Simulation summary

A V_Br^{×} center in SbTeBr (No. 12) (relative to the pure elements, supercell of 36 atoms) was studied in r²SCAN+D4+SOC (remark: doubtful: it includes the strain energy of another functional's geometry), where its ΔEf equals 2.10 eV. A V_In^{×} center (next to 1 P and 3 Sb) in In2PSb (No. 46) (relative to the pure elements, supercell of 32 atoms) was studied in HSE06 (remark: doubtful: it includes the strain energy of another functional's geometry), where its ΔEf equals 2.65 eV. A N_i^{×} center in Mg2Sc6C (No. 225) (relative to the pure elements, supercell of 36 atoms) was studied in TM (remark: doubtful: it includes the strain energy of another functional's geometry), where its ΔEf equals -4.14 eV. Within optPBE-vdW, a V_Sn^{×} center in Y2SnN (No. 166) (relative to the pure elements, supercell of 28 atoms) is found to have a ΔEf of 2.16 eV.